{"formula": "TiN(001)–monoclinic ZrO2(010)–TiN(001) sandwich structure", "case": "O vacancy (2.0 Å into the monoclinic ZrO2(010) from the electrode's outer plane; nearest its centre are Zr at 1.9 Å, Zr at 2.0 Å and Ti at 2.1 Å) in a stack", "xc": "PBEsol on r2SCAN geometries", "remark": "atoms' shifts narrowly missed their lab check; one small model of the interface; the stack has a lower, rebuilt form; the stack's own moments are left out", "initial-state Zr 3d binding-energy shift caused by the defect (one atom 3.6 Å from the defect's centre) [eV]": -0.08, "initial-state Ti 2p binding-energy shift caused by the defect (mean over 2 atoms 3.6 Å from the defect's centre) [eV]": -0.01}